Computed values

Calculations on Ta₅B₆ [Cmmm] with optB88-vdW//rev-vdW-DF2 (remark: not checked against measurements) yield a formation free energy at 200 °C including harmonic vibrational contributions of -0.727 eV atom⁻¹, a formation free energy at 300 °C including harmonic vibrational contributions of -0.724 eV atom⁻¹ and a formation free energy at 400 °C including harmonic vibrational contributions of -0.721 eV atom⁻¹.
With r²SCAN+rVV10, we obtain for the reaction O-H* + Ru(EtCp)2 → O-Ru(EtCp)* + EtCpH (Ru(EtCp)2 = bis(ethylcyclopentadienyl)ruthenium) at a full inhibitor layer of (dimethylamino)trimethylsilane (bound by SiMe3(NMe2) + H* → SiC3H9* + C2H7N; 2.5 per nm²), less one molecule per cell, on disordered RuO₂ adlayer on Ru(0001) with surface OH coverage of 3.8 per nm² (model of native RuOx on Ru) (supercell area of 1.57 nm²) (remark: not checked against measurements; its electronic state is in doubt; one patch of a glass that a learned potential made) a reaction energy with the products still adsorbed, referenced to the separated reactants of 1.12 eV.
With LC-ωPBE-D3(BJ)/SMD//B3LYP-D4, we obtain for the aqueous cleavage of the Si-O bond of Si(OH)3-OSi(OH)F2 (a cluster model of SiO2) by water (helped by H3PO4) (3 further explicit waters, etchant at 1 mol/L, associative path) (remark: this method missed its lab check) a Gibbs energy change ΔG for forming the prereaction complex from the separated reactants at 25 °C of -3.8 kJ mol⁻¹, a free energy of intermediate 1 (adduct) at 25 °C with respect to the separated reactants of 39.7 kJ mol⁻¹, a Gibbs free energy of the second intermediate (adduct) relative to the separated reactants at 25 °C of 71.5 kJ mol⁻¹ and a G(product complex) − G(separated reactants) at 25 °C of 13.0 kJ mol⁻¹.
Calculations on a vacancy of Ta in amorphous Ta2N (mean over sites) with PBEsol on r²SCAN geometries (remark: not checked against measurements; a learned potential made the glass; sites were chosen for an easy hop of the host's atom) yield a ΔE‡ for a neighboring Ta atom hopping into the vacancy of 0.69 eV.
With PBE0-D3(BJ)//ωB97X-D3(BJ), we obtain for the gas-phase dissociative ionization e⁻ + Mg(OH)(OtBu) → Mg(OH)⁺ + OtBu + 2 e⁻ (remark: not checked against measurements) a thermochemical threshold Eth(0 K) of 11.40 eV.
With r²SCAN + a Boltzmann size-effect model, we obtain for fcc Li (J ⟂ [110] within the (001) surface plane, single crystal, Fuchs-Sondheimer-type diffuse surfaces with p = 0) a thin-film resistivity at 295 K and 5 nm thickness of 15.5 μΩ cm, a thin-film resistivity at 295 K and 10 nm thickness of 12.3 μΩ cm and a thin-film resistivity at 295 K and 20 nm thickness of 10.5 μΩ cm.
Calculations on Si(NH₂)₃–N(CH₃)SiH₃ + H2O (aqueous Si–N cleavage assisted by H₃PO₄, SiCN cluster model) (microsolvated by 3 extra waters, 1 mol/L etchant, associative route) with r²SCAN-D4/SMD//B3LYP-D4 (remark: this method missed its lab check; no saddle was found, so a constrained structure stands in for it) yield a free energy of the Si–O bond-forming transition state TS1 relative to the isolated reactants at 25 °C of -2.6 kJ mol⁻¹ and a Gibbs energy of the ninth transition state relative to the separated reactants (Si-N breaks, 25 °C) of -39.0 kJ/mol.
With optB88-vdW//rev-vdW-DF2, we obtain for the reaction Si₂H₆* + Cl* → SiH₃SiH₂* + HCl* on Si-terminated CoSi₂(111) (remark: not checked against measurements; an adsorbed state has a lower form, perhaps behind a barrier; a bond is so stretched that an adsorbate may be little more than its pieces) an energy of reaction with all species adsorbed separately of -0.05 eV.
Calculations on a Zn atom (bonded to 3 O; to 4 O without the defect; 2.82 Å from the defect) at an O vacancy holding one H (charge -1; as H on metal; the missing O was bonded to 4 Zn; nearest metals Zn at 1.3 Å, Zn at 1.7 Å, Zn at 1.7 Å, Zn at 2.8 Å and In at 3.3 Å) in In-Zn-O in the amorphous phase (In:Zn at. ratio 1:3) with DFT-r2SCAN (remark: such values missed their lab check; a learned potential made the glass; it may ionize in a larger cell; metals trap two of the electrons, and in HSE06 such forms are almost never as stable as charge +1; includes a lasting rearrangement of the glass) yield a ⁶⁷Zn quadrupole coupling C_Q (eQV_zz/h) of 52.9 MHz and an asymmetry parameter of the nuclear quadrupole interaction of 0.17.
Calculations on an O atom (neighbours Ga at 1.90 Å (which has 4 O), Ga at 1.92 Å (4 O), Zn at 2.01 Å (4 O); 2.64 Å from the defect) at an O vacancy (charge +1; the missing O was bonded to 3 Ga; nearest metals Ga at 1.7 Å, Ga at 1.7 Å, Ga at 1.9 Å, Ga at 3.2 Å and Zn at 3.3 Å) in Ga-Zn-O in the amorphous phase (Ga:Zn at. ratio 5:1) with HSE06 on r²SCAN geometries (remark: a learned potential made the glass; this form is never the stable one in HSE06) yield an integrated s spin density within the atom's PAW sphere of 0.021 electrons and an α minus β p-electron population in the atom's PAW sphere of 0.076 electrons.
With ωB97M-V/SMD//B3LYP-D4, we obtain for aqueous Si-N scission with F⁻ as the etching species (Si(CH₃)(OH)₂-NHSiH₃ cluster for SiCN) (microsolvated by 3 extra waters, 1 mol/L etchant, associative route) (remark: this method missed its lab check) a Gibbs energy change ΔG for forming the prereaction complex from the separated reactants at 25 °C of 23.8 kJ mol⁻¹, a free energy of the Si–F bond-forming transition state TS1 relative to the isolated reactants at 25 °C of 53.9 kJ mol⁻¹, a free energy of intermediate 1 (adduct) at 25 °C with respect to the separated reactants of 48.0 kJ mol⁻¹, a Gibbs free energy of the second transition state (H transfer) relative to the separated reactants at 25 °C of 78.2 kJ mol⁻¹, a Gibbs free energy of the second intermediate (adduct) relative to the separated reactants at 25 °C of 68.8 kJ mol⁻¹ and a G(product complex) − G(separated reactants) at 25 °C of 1.4 kJ mol⁻¹.
With DFT-HSE06, we obtain for the Tiᵢ defect in o-HfO₂ [Pca2₁] (each chemical potential set to the energy per atom of the pure element) (remark: a lower state may be missing; a hybrid suits this metal reservoir poorly; not checked against measurements) a formation energy (charge 0, Fermi level at VBM) of 4.60 eV and a formation energy (charge -2, Fermi level at VBM) of 15.69 eV.